{"formula": "(0001)-oriented wurtzite AlN between shorted (111)-oriented platinum electrodes", "case": "16 cation planes thick, fcc Pt strained to fit the film, abrupt single-domain model", "xc": "RPBE on r²SCAN+rVV10 geometries", "remark": "the same calculation in HSE06 missed its lab check; an electrode reconstructed", "Schottky barrier for electrons ΦBn (P away from the contact) [eV]": 3.04, "electron barrier height for polarization directed toward the interface [eV]": 3.03, "hole Schottky barrier height with polarization pointing away from the interface [eV]": 1.30, "hole barrier height for polarization directed toward the interface [eV]": 1.31}
{"formula": "P4mm KNbO3(001) ferroelectric capacitor with SrO-terminated SrVO3(001) top and bottom electrodes in short circuit", "case": "17 cation planes thick, ending in NbO2, cubic perovskite SrVO3 strained to fit the film, abrupt single-domain model", "xc": "HSE06 band edges on the r²SCAN+rVV10 line-up", "remark": "this method missed its lab check; sensitive to the k-mesh; carriers spilled into the film in r2SCAN+rVV10, so barriers and fields reflect a pinned band edge, not the interface", "Schottky barrier for electrons ΦBn (P away from the contact) [eV]": -0.03, "electron barrier height for polarization directed toward the interface [eV]": -0.14, "hole Schottky barrier height with polarization pointing away from the interface [eV]": 2.94, "hole barrier height for polarization directed toward the interface [eV]": 3.05}
{"formula": "a shorted capacitor of wurtzite Al0.67Sc0.33N (0001) between Ti-ended TiN(111) electrodes", "case": "8 cation planes thick, ordered alloy with zigzag chains of the rarer cation, rock-salt TiN strained to fit the film, abrupt single-domain model, with 2/3 N added for each outermost cation at its top interface, polarized toward the top interface", "xc": "TASK on r²SCAN+rVV10 geometries", "remark": "the same calculation in HSE06 missed its lab check; the electrode is strained by up to 5.6%", "Schottky barrier for electrons ΦBn (P away from the contact) [eV]": 0.86, "electron barrier height for polarization directed toward the interface [eV]": 2.14, "hole Schottky barrier height with polarization pointing away from the interface [eV]": 3.12, "hole barrier height for polarization directed toward the interface [eV]": 1.84}
{"formula": "short-circuited Mo(110)/Pca2_1-Hf0.5Zr0.5O2(001)/Mo(110) heterostructure", "case": "8 cation planes thick, ordered alloy, bcc Mo strained to fit the film, abrupt single-domain model, polarization counted from cubic fluorite, with Al in place of all the outermost cations and 1/2 O removed for each outermost cation at its top interface, polarized toward the top interface", "xc": "TASK on r²SCAN+rVV10 geometries", "remark": "the same calculation in HSE06 missed its lab check", "Schottky barrier for electrons ΦBn (P away from the contact) [eV]": 1.85, "electron barrier height for polarization directed toward the interface [eV]": 1.15, "hole Schottky barrier height with polarization pointing away from the interface [eV]": 3.47, "hole barrier height for polarization directed toward the interface [eV]": 4.17}
{"formula": "a shorted capacitor of wurtzite AlN (0001) between Ni(111) electrodes", "case": "8 cation planes thick, fcc Ni strained to fit the film, abrupt single-domain model", "xc": "r²SCAN+rVV10", "remark": "the same calculation in HSE06 missed its lab check", "Schottky barrier for electrons ΦBn (P away from the contact) [eV]": 2.94, "electron barrier height for polarization directed toward the interface [eV]": 3.17, "hole Schottky barrier height with polarization pointing away from the interface [eV]": 1.99, "hole barrier height for polarization directed toward the interface [eV]": 1.76}
{"formula": "(001)-oriented ferroelectric Hf0.5Zr0.5O2 film (Pca2_1) sandwiched between short-circuited TaN(001) electrodes", "case": "8 cation planes thick, ordered alloy, rock-salt TaN strained to fit the film, abrupt single-domain model, polarization counted from cubic fluorite", "xc": "r²SCAN+rVV10", "remark": "the same calculation in HSE06 missed its lab check; the electrode is strained by up to 6.9%", "Schottky barrier for electrons ΦBn (P away from the contact) [eV]": 1.38, "electron barrier height for polarization directed toward the interface [eV]": 1.02, "hole Schottky barrier height with polarization pointing away from the interface [eV]": 3.23, "hole barrier height for polarization directed toward the interface [eV]": 3.58}
{"formula": "a shorted capacitor of polar (Pca21) Hf0.5Zr0.5O2 (001) between W(110) electrodes", "case": "8 cation planes thick, ordered alloy, bcc W strained to fit the film, abrupt single-domain model, polarization counted from cubic fluorite, with 1 O added for each outermost cation at its top interface, polarized away from the top interface", "xc": "HSE06 band edges on the r²SCAN+rVV10 line-up", "remark": "this method missed its lab check", "Schottky barrier for electrons ΦBn (P away from the contact) [eV]": 2.55, "electron barrier height for polarization directed toward the interface [eV]": 2.34, "hole Schottky barrier height with polarization pointing away from the interface [eV]": 3.22, "hole barrier height for polarization directed toward the interface [eV]": 3.43}
{"formula": "a shorted capacitor of tetragonal (P4mm) BaTiO3 (001) between RuO2-ended SrRuO3(001) electrodes", "case": "17 cation planes thick, ending in BaO, cubic perovskite SrRuO3 strained to fit the film, abrupt single-domain model, with Sr in place of all the outermost cations at its top interface, polarized toward the top interface", "xc": "spin-polarized r²SCAN+rVV10 on geometries relaxed without spin", "remark": "the same calculation in HSE06 missed its lab check; sensitive to spin", "Schottky barrier for electrons ΦBn (P away from the contact) [eV]": 0.95, "electron barrier height for polarization directed toward the interface [eV]": 0.22, "hole Schottky barrier height with polarization pointing away from the interface [eV]": 1.26, "hole barrier height for polarization directed toward the interface [eV]": 1.98}
{"formula": "ferroelectric o-phase (Pca21) Hf0.5Zr0.5O2 (001) layer between two grounded Ti-terminated TiN (111) contacts", "case": "8 cation planes thick, ordered alloy, rock-salt TiN strained to fit the film, abrupt single-domain model, polarization counted from cubic fluorite, with 1/2 F added for each outermost cation at its top interface, polarized toward the top interface", "xc": "HSE06 band edges on the r²SCAN+rVV10 line-up", "remark": "this method missed its lab check; sensitive to spin", "Schottky barrier for electrons ΦBn (P away from the contact) [eV]": 1.37, "electron barrier height for polarization directed toward the interface [eV]": 1.17, "hole Schottky barrier height with polarization pointing away from the interface [eV]": 4.41, "hole barrier height for polarization directed toward the interface [eV]": 4.61}
{"formula": "P4mm KNbO3(001) ferroelectric capacitor with IrO2-terminated SrIrO3(001) top and bottom electrodes in short circuit", "case": "17 cation planes thick, ending in KO, cubic perovskite SrIrO3 strained to fit the film, abrupt single-domain model", "xc": "PBEsol with a finer k-mesh on r²SCAN+rVV10 geometries", "remark": "the same calculation in HSE06 missed its lab check; sensitive to spin; a band edge may be pinned at the Fermi level", "Schottky barrier for electrons ΦBn (P away from the contact) [eV]": 0.98, "electron barrier height for polarization directed toward the interface [eV]": 0.13, "hole Schottky barrier height with polarization pointing away from the interface [eV]": 0.56, "hole barrier height for polarization directed toward the interface [eV]": 1.41}
{"formula": "T-phase (P4mm) KNbO3 (001) layer between two grounded Rh (001) contacts", "case": "17 cation planes thick, ending in NbO2, fcc Rh strained to fit the film, abrupt single-domain model", "xc": "PBEsol with a finer k-mesh on r²SCAN+rVV10 geometries", "remark": "the same calculation in HSE06 missed its lab check; sensitive to the k-mesh; carriers spilled into the film in r2SCAN+rVV10, so barriers and fields reflect a pinned band edge, not the interface", "Schottky barrier for electrons ΦBn (P away from the contact) [eV]": 0.10, "electron barrier height for polarization directed toward the interface [eV]": -0.37, "hole Schottky barrier height with polarization pointing away from the interface [eV]": 1.45, "hole barrier height for polarization directed toward the interface [eV]": 1.91}
{"formula": "short-circuited capacitor of (100)-oriented tetragonal HfO2 (space group P42/nmc) with (110)-oriented tungsten electrodes", "case": "8 cation planes thick, clamped to the polar phase's lattice, pseudocubic indices, fourfold axis in the plane along the polar phase's long axis, bcc W strained to fit the film, abrupt single-domain model", "xc": "r²SCAN+rVV10", "remark": "the same calculation in HSE06 missed its lab check", "electron barrier height averaged over both interfaces [eV]": 1.42, "ΦBp (mean of top and bottom interfaces) [eV]": 3.73}
{"formula": "T-phase (P4mm) PbTiO3 (001) layer between two grounded Pt (001) contacts", "case": "17 cation planes thick, ending in TiO2, fcc Pt strained to fit the film, abrupt single-domain model, with Nb in place of all the outermost cations at its top interface, polarized away from the top interface", "xc": "HSE06 band edges on the r²SCAN+rVV10 line-up", "remark": "this method missed its lab check", "Schottky barrier for electrons ΦBn (P away from the contact) [eV]": 0.86, "electron barrier height for polarization directed toward the interface [eV]": 1.04, "hole Schottky barrier height with polarization pointing away from the interface [eV]": 2.08, "hole barrier height for polarization directed toward the interface [eV]": 1.91}
{"formula": "short-circuited TiC(111)/Al0.67Sc0.33N(0001)/TiC(111) capacitor with a wurtzite film and Ti-terminated electrodes", "case": "8 cation planes thick, ordered alloy with zigzag chains of the rarer cation, rock-salt TiC strained to fit the film, abrupt single-domain model", "xc": "PBEsol on r²SCAN+rVV10 geometries", "remark": "the same calculation in HSE06 missed its lab check; the electrode is strained by up to 7.1%; a band edge is near the Fermi level in r2SCAN+rVV10, so carriers may spill into the film", "Schottky barrier for electrons ΦBn (P away from the contact) [eV]": 0.48, "electron barrier height for polarization directed toward the interface [eV]": 0.11, "hole Schottky barrier height with polarization pointing away from the interface [eV]": 2.24, "hole barrier height for polarization directed toward the interface [eV]": 2.61}
{"formula": "a shorted capacitor of wurtzite ZnO (0001) between Si-ended NiSi2(111) electrodes", "case": "8 cation planes thick, fluorite-type NiSi2 strained to fit the film, abrupt single-domain model", "xc": "RPBE on r²SCAN+rVV10 geometries", "remark": "the same calculation in HSE06 missed its lab check; carriers spilled into the film in r2SCAN+rVV10, so barriers and fields reflect a pinned band edge, not the interface", "Schottky barrier for electrons ΦBn (P away from the contact) [eV]": -0.72, "electron barrier height for polarization directed toward the interface [eV]": -0.14, "hole Schottky barrier height with polarization pointing away from the interface [eV]": 1.63, "hole barrier height for polarization directed toward the interface [eV]": 1.05}
{"formula": "(0001)-oriented wurtzite Al0.67Sc0.33N between shorted (111)-oriented platinum electrodes", "case": "8 cation planes thick, ordered alloy with zigzag chains of the rarer cation, fcc Pt strained to fit the film, abrupt single-domain model, with Si in place of all the outermost cations at its top interface, polarized away from the top interface", "xc": "LDA on r²SCAN+rVV10 geometries", "remark": "the same calculation in HSE06 missed its lab check", "Schottky barrier for electrons ΦBn (P away from the contact) [eV]": 1.39, "electron barrier height for polarization directed toward the interface [eV]": 1.73, "hole Schottky barrier height with polarization pointing away from the interface [eV]": 1.26, "hole barrier height for polarization directed toward the interface [eV]": 0.92}
{"formula": "shorted ferroelectric capacitor whose RuO2(101) electrodes meet the P4mm PbZr0.5Ti0.5O3(001) film with their O planes", "case": "11 cation planes thick, ending in PbO, ordered alloy, rutile RuO2 strained to fit the film, single domain", "xc": "HSE06 band edges on the r²SCAN+rVV10 line-up", "remark": "this method missed its lab check; the electrode is strained by up to 5.5%; an interface reacted", "Schottky barrier for electrons ΦBn (P away from the contact) [eV]": 2.17, "electron barrier height for polarization directed toward the interface [eV]": 1.31, "hole Schottky barrier height with polarization pointing away from the interface [eV]": 1.37, "hole barrier height for polarization directed toward the interface [eV]": 2.23}
{"formula": "short-circuited Ru(0001)/Pca2_1-Hf0.5Zr0.5O2(111)/Ru(0001) heterostructure", "case": "6 cation planes thick, ordered alloy, hcp Ru strained to fit the film, abrupt single-domain model, polarization counted from cubic fluorite, with 1/2 O added and 1/2 H added for each outermost cation at its top interface, polarized toward the top interface", "xc": "r²SCAN+rVV10", "remark": "the same calculation in HSE06 missed its lab check; the film became distorted at an interface", "Schottky barrier for electrons ΦBn (P away from the contact) [eV]": 1.99, "electron barrier height for polarization directed toward the interface [eV]": 2.63, "hole Schottky barrier height with polarization pointing away from the interface [eV]": 2.66, "hole barrier height for polarization directed toward the interface [eV]": 2.02}
{"formula": "a shorted capacitor of wurtzite Al0.75Sc0.25N (0001) between Cr(111) electrodes", "case": "8 cation planes thick, ordered alloy with zigzag chains of the rarer cation, bcc Cr strained to fit the film, abrupt single-domain model", "xc": "PBEsol on r²SCAN+rVV10 geometries", "remark": "the same calculation in HSE06 missed its lab check; the electrode is strained by up to 7.1%; an electrode reconstructed; sensitive to spin", "Schottky barrier for electrons ΦBn (P away from the contact) [eV]": 1.37, "electron barrier height for polarization directed toward the interface [eV]": 1.42, "hole Schottky barrier height with polarization pointing away from the interface [eV]": 2.12, "hole barrier height for polarization directed toward the interface [eV]": 2.07}
{"formula": "a shorted capacitor of polar (Pca21) ZrO2 (111) between Ir(111) electrodes", "case": "6 cation planes thick, fcc Ir strained to fit the film, abrupt single-domain model, polarization counted from cubic fluorite", "xc": "PBEsol on r²SCAN+rVV10 geometries", "remark": "the same calculation in HSE06 missed its lab check", "Schottky barrier for electrons ΦBn (P away from the contact) [eV]": 1.60, "electron barrier height for polarization directed toward the interface [eV]": 1.78, "hole Schottky barrier height with polarization pointing away from the interface [eV]": 2.21, "hole barrier height for polarization directed toward the interface [eV]": 2.03}
{"formula": "P4mm PbTiO3(001) ferroelectric capacitor with RuO2-terminated SrRuO3(001) top and bottom electrodes in short circuit", "case": "13 cation planes thick, ending in PbO, cubic perovskite SrRuO3 strained to fit the film, abrupt single-domain model", "xc": "RPBE on r²SCAN+rVV10 geometries", "remark": "the same calculation in HSE06 missed its lab check; a band edge is near the Fermi level in r2SCAN+rVV10, so carriers may spill into the film", "Schottky barrier for electrons ΦBn (P away from the contact) [eV]": 1.00, "electron barrier height for polarization directed toward the interface [eV]": 0.01, "hole Schottky barrier height with polarization pointing away from the interface [eV]": 0.70, "hole barrier height for polarization directed toward the interface [eV]": 1.68}
{"formula": "(0001)-oriented wurtzite AlN between shorted (111)-oriented rhodium electrodes", "case": "8 cation planes thick, fcc Rh strained to fit the film, abrupt single-domain model", "xc": "RPBE on r²SCAN+rVV10 geometries", "remark": "the same calculation in HSE06 missed its lab check", "Schottky barrier for electrons ΦBn (P away from the contact) [eV]": 2.94, "electron barrier height for polarization directed toward the interface [eV]": 2.88, "hole Schottky barrier height with polarization pointing away from the interface [eV]": 1.40, "hole barrier height for polarization directed toward the interface [eV]": 1.46}
{"formula": "a shorted capacitor of tetragonal (P4mm) PbTiO3 (001) between Rh-ended RhAl(001) electrodes", "case": "16 cation planes thick, ending in TiO2 below and PbO above, CsCl-type RhAl strained to fit the film, abrupt single-domain model, polarized toward the top interface", "xc": "HSE06 band edges on the r²SCAN+rVV10 line-up", "remark": "this method missed its lab check; the electrode is strained by up to 7.8%", "Schottky barrier for electrons ΦBn (P away from the contact) [eV]": 1.45, "electron barrier height for polarization directed toward the interface [eV]": 1.17, "hole Schottky barrier height with polarization pointing away from the interface [eV]": 1.48, "hole barrier height for polarization directed toward the interface [eV]": 1.76}
{"formula": "shorted Al0.75Sc0.25N thin-film capacitor (wurtzite structure, (0001) orientation) with TiB2(0001) electrodes terminated by boron", "case": "8 cation planes thick, ordered alloy with zigzag chains of the rarer cation, AlB2-type TiB2 strained to fit the film, abrupt single-domain model", "xc": "RPBE on r²SCAN+rVV10 geometries", "remark": "the same calculation in HSE06 missed its lab check; the electrode is strained by up to 6.8%", "Schottky barrier for electrons ΦBn (P away from the contact) [eV]": 1.23, "electron barrier height for polarization directed toward the interface [eV]": 2.47, "hole Schottky barrier height with polarization pointing away from the interface [eV]": 2.68, "hole barrier height for polarization directed toward the interface [eV]": 1.44}
{"formula": "T-phase (P4mm) BaTiO3 (001) layer between two grounded Au (001) contacts", "case": "17 cation planes thick, ending in BaO, fcc Au strained to fit the film, abrupt single-domain model", "xc": "LDA on r²SCAN+rVV10 geometries", "remark": "the same calculation in HSE06 missed its lab check", "Schottky barrier for electrons ΦBn (P away from the contact) [eV]": 1.13, "electron barrier height for polarization directed toward the interface [eV]": 0.67, "hole Schottky barrier height with polarization pointing away from the interface [eV]": 0.64, "hole barrier height for polarization directed toward the interface [eV]": 1.10}
{"formula": "short-circuited CoSi2/o-HfO2/CoSi2 heterostructure (polar Pca2_1 phase, Si-terminated electrodes, all layers (111)-oriented)", "case": "6 cation planes thick, fluorite-type CoSi2 strained to fit the film, abrupt single-domain model, polarization counted from cubic fluorite", "xc": "PBEsol with a finer k-mesh on r²SCAN+rVV10 geometries", "remark": "the same calculation in HSE06 missed its lab check; the electrode is strained by up to 5.3%", "Schottky barrier for electrons ΦBn (P away from the contact) [eV]": 1.53, "electron barrier height for polarization directed toward the interface [eV]": 1.79, "hole Schottky barrier height with polarization pointing away from the interface [eV]": 2.85, "hole barrier height for polarization directed toward the interface [eV]": 2.59}
{"formula": "short-circuited CoSi2/o-Hf0.5Zr0.5O2/CoSi2 heterostructure (polar Pca2_1 phase, Si-terminated electrodes, all layers (001)-oriented)", "case": "10 cation planes thick, ordered alloy, fluorite-type CoSi2 strained to fit the film, abrupt single-domain model, polarization counted from cubic fluorite", "xc": "PBEsol with a finer k-mesh on r²SCAN+rVV10 geometries", "remark": "the same calculation in HSE06 missed its lab check; the electrode is strained by up to 5.1%", "Schottky barrier for electrons ΦBn (P away from the contact) [eV]": 1.28, "electron barrier height for polarization directed toward the interface [eV]": 1.26, "hole Schottky barrier height with polarization pointing away from the interface [eV]": 2.74, "hole barrier height for polarization directed toward the interface [eV]": 2.76}
{"formula": "shorted Al0.67Sc0.33N thin-film capacitor (wurtzite structure, (0001) orientation) with ZrB2(0001) electrodes terminated by zirconium", "case": "8 cation planes thick, ordered alloy with zigzag chains of the rarer cation, AlB2-type ZrB2 strained to fit the film, abrupt single-domain model", "xc": "r²SCAN+rVV10", "remark": "the same calculation in HSE06 missed its lab check; carriers spilled into the film in r2SCAN+rVV10, so barriers and fields reflect a pinned band edge, not the interface", "Schottky barrier for electrons ΦBn (P away from the contact) [eV]": -0.38, "electron barrier height for polarization directed toward the interface [eV]": 1.16, "hole Schottky barrier height with polarization pointing away from the interface [eV]": 3.81, "hole barrier height for polarization directed toward the interface [eV]": 2.27}
{"formula": "KNbO3(001) thin-film capacitor (polar tetragonal P4mm phase) with Ru-terminated RuAl(001) electrodes at zero bias (short circuit)", "case": "17 cation planes thick, ending in KO, CsCl-type RuAl strained to fit the film, abrupt single-domain model", "xc": "spin-polarized r²SCAN+rVV10 on geometries relaxed without spin", "remark": "the same calculation in HSE06 missed its lab check; the electrode is strained by up to 5.8%; sensitive to the k-mesh; carriers spilled into the film in r2SCAN+rVV10, so barriers and fields reflect a pinned band edge, not the interface", "Schottky barrier for electrons ΦBn (P away from the contact) [eV]": 0.09, "electron barrier height for polarization directed toward the interface [eV]": -0.33, "hole Schottky barrier height with polarization pointing away from the interface [eV]": 1.89, "hole barrier height for polarization directed toward the interface [eV]": 2.31}
{"formula": "short-circuited NiSi2/o-HfO2/NiSi2 heterostructure (polar Pca2_1 phase, Ni-terminated electrodes, all layers (001)-oriented)", "case": "8 cation planes thick, fluorite-type NiSi2 strained to fit the film, abrupt single-domain model, polarization counted from cubic fluorite", "xc": "r²SCAN+rVV10", "remark": "the same calculation in HSE06 missed its lab check; the electrode is strained by up to 6.7%", "Schottky barrier for electrons ΦBn (P away from the contact) [eV]": 2.88, "electron barrier height for polarization directed toward the interface [eV]": 2.99, "hole Schottky barrier height with polarization pointing away from the interface [eV]": 2.10, "hole barrier height for polarization directed toward the interface [eV]": 1.99}
{"formula": "short-circuited TaC(111)/Al0.67Sc0.33N(0001)/TaC(111) capacitor with a wurtzite film and Ta-terminated electrodes", "case": "8 cation planes thick, ordered alloy with zigzag chains of the rarer cation, rock-salt TaC strained to fit the film, abrupt single-domain model", "xc": "TASK on r²SCAN+rVV10 geometries", "remark": "the same calculation in HSE06 missed its lab check; carriers spilled into the film in r2SCAN+rVV10, so barriers and fields reflect a pinned band edge, not the interface", "Schottky barrier for electrons ΦBn (P away from the contact) [eV]": 1.17, "electron barrier height for polarization directed toward the interface [eV]": -0.16, "hole Schottky barrier height with polarization pointing away from the interface [eV]": 2.39, "hole barrier height for polarization directed toward the interface [eV]": 3.72}
{"formula": "KNbO3(001) thin-film capacitor (polar tetragonal P4mm phase) with Ni-terminated NiAl(001) electrodes at zero bias (short circuit)", "case": "17 cation planes thick, ending in KO, CsCl-type NiAl strained to fit the film, abrupt single-domain model", "xc": "RPBE on r²SCAN+rVV10 geometries", "remark": "the same calculation in HSE06 missed its lab check; a band edge is near the Fermi level in r2SCAN+rVV10, so carriers may spill into the film", "Schottky barrier for electrons ΦBn (P away from the contact) [eV]": 0.77, "electron barrier height for polarization directed toward the interface [eV]": -0.01, "hole Schottky barrier height with polarization pointing away from the interface [eV]": 0.87, "hole barrier height for polarization directed toward the interface [eV]": 1.64}